We ran PBEsol on HSE06 geometries on a Zn monovacancy (V(Zn)) in zinc oxide (ZnO) (charge -1, spin 1/2, about Cs symmetry, nucleus: Zn with 4 O at 1.89 to 2.02 Å, 5.18 Å from the atom with the most spin, mean of 2 alike) (remark: the isotropic part lacks core polarization) and found that its a_iso(⁶⁷Zn) is -3.04 MHz and its axial component (A∥ − A_iso)/2 of the ⁶⁷Zn hyperfine tensor is 0.93 MHz. When the etch step (*Ge)(*GeH)2GeH + HCl(g) → (*Ge)(*GeH)2GeCl + H2(g) (HCl replacing H) on Ge(110) with a monolayer of H (one on each outermost Ge atom) (cell area 1.36 nm²) is calculated with HSE06-D3(BJ)//r2SCAN+rVV10 (remark: its k-points omit Γ, so the gap may be too wide), the E_LUMO of the reacted slab (E_vac = 0, any gas product removed) is -2.91 eV. When an N dangling bond bonded to three Ga in the SiO2/GaN(1-100) interfacial region (in the GaN, 0.9 Å away from interface 2) is calculated with r²SCAN (remark: one site in one model; shallow levels aren't counted), the equilibrium trap charge state with the Fermi level at Ev of GaN is 0.00 e and the stable defect charge state at EF = EC of GaN is -1 e. When gaseous AsS2 (name: arsenic disulfide) is calculated with binary-encounter-Bethe (BEB) theory on Hartree-Fock orbitals with an ωB97M-V threshold (remark: not checked against measurements; its ionization threshold is unsure), the total electron-impact ionization cross section at 10 eV is 0.0782 Å², the total electron-impact ionization cross section at 12 eV is 0.836 Å², the total electron-impact ionization cross section at 15 eV is 2.65 Å², the total electron-impact ionization cross section at 20 eV is 5.39 Å², the total electron-impact ionization cross section at 30 eV is 8.59 Å² and the total electron-impact ionization cross section at 50 eV is 10.6 Å². When diffusion of O-site Cl via O vacancies in bixbyite indium oxide in Ia-3 (path: the lowest for long-range travel, charge +3) is calculated with GGA-PBEsol (remark: a rival form or path lies close; not checked against measurements), the migration volume (positive if pressure raises the barrier) is 5.7 Å3, the dE_m/dε for in-plane biaxial strain, (001) plane (ε > 0 in tension, min. over orientations) is -100 meV/%, the dE_m/dε for in-plane biaxial strain, (001) plane (ε > 0 in tension, max. over orientations) is -27 meV/%, the min. dE_m/dε over orientations (uniaxial stress ∥ [110], tensile ε > 0) is -107 meV/% and the highest change in migration barrier per unit tensile strain over all orientations, uniaxial stress along [110] is 78 meV/%. When Ta(NtBu)(NEt2)3 adsorbed on Si(111), with one H on each top Si atom (coverage 0.65 per nm², intact) is calculated with r2SCAN+rVV10, the shortest nonbonded H···H distance between adsorbate and surface is 2.09 Å and the largest Δr(Ta–N) upon adsorption is -0.014 Å. We ran PBE0-D3(BJ) on the gas-phase reaction BiH2(iBu) → BiH2 + iBu (remark: not checked against measurements) and found that its BDE_298 is 190.4 kJ/mol and its ΔrS(298 K, 1 bar) is 173 J/(mol K). We ran LAK with a full core hole on r2SCAN geometries on an O atom (neighbours Zn at 1.98 Å (which has 4 O), Zn at 1.99 Å (4 O), Zn at 2.06 Å (3 O), In at 2.10 Å (5 O); 2.74 Å from the defect) at an O vacancy (charge 0; the missing O was bonded to 2 In and 2 Zn; nearest metals Zn at 1.6 Å, Zn at 1.8 Å, In at 1.9 Å, In at 2.8 Å and Zn at 2.9 Å) in amorphous In-Zn oxide (In:Zn = 1:3) (1 eV broadening, energy scale calibrated to ZnO's measured peak) (remark: such values missed their lab check; a learned potential made the glass) and found that its O K-edge XANES onset energy at σ = 0.25 Mb is 531.59 eV, its O K-edge XAS intensity-weighted average energy (IWAE, 528–548 eV) is 538.53 eV, its position of the 1st of 3 absorption peaks at the O K edge is 535.6 eV, its O K-edge photoabsorption peak location (no. 2 of 3) is 539.0 eV and its O K-edge photoabsorption peak location (no. 3 of 3) is 545.1 eV. We ran scalar-relativistic r2SCAN on a two-atom system of uncharged C and Rh in free space (most stable electronic state found, plus sign indicates excess positive charge on the Rh side) and found that its dipole moment at a separation of 1 Å is -1.21 D, its dipole moment at a separation of 1.1 Å is -0.74 D, its dipole moment at a separation of 1.2 Å is -0.25 D, its dipole moment at a separation of 1.3 Å is 0.24 D and its dipole moment at a separation of 1.4 Å is 0.71 D. When the gas-phase dissociative ionization e⁻ + AlCl(OtBu) → AlCl⁺ + OtBu + 2 e⁻ is calculated with CCSD(T)//ωB97X-D3(BJ) (remark: not checked against measurements), the thermochemical reaction threshold ΔE(0 K) is 12.21 eV. When an O atom (bonded to 2 In and 1 Ga; 3.04 Å from the defect) at an O vacancy (charge 0; the missing O was bonded to 2 In and 2 Ga; nearest metals Ga at 1.8 Å, In at 1.9 Å, Ga at 2.2 Å, In at 2.7 Å and Ga at 3.3 Å) in amorphous In-Ga oxide (In:Ga = 3:1) is calculated with r²SCAN (remark: such values missed their lab check; a learned potential made the glass; it may ionize in a larger cell), the ¹⁷O NMR quadrupolar coupling parameter C_Q is 4.70 MHz and the electric-field-gradient (EFG) asymmetry η is 0.69. We ran r2SCAN + transition-state theory with a kT/h prefactor on a regular O atom near the interface of amorphous HfO2 on amorphous In2O3 (0.6 Å into the amorphous In2O3 from interface 1, total charge +1, reaction: O-H → H on another O, sought towards the channel's middle) (remark: one path at one site in one model; not checked against measurements) and found that its log10(kf/s⁻¹) with zero-point energy correction at 125 °C is 6.7, its log10(kf/s⁻¹) with zero-point energy correction at 400 °C is 9.4, its common logarithm of the zero-point-corrected back-reaction rate in s⁻¹ at 125 °C is 8.1 and its common logarithm of the zero-point-corrected back-reaction rate in s⁻¹ at 400 °C is 10.3.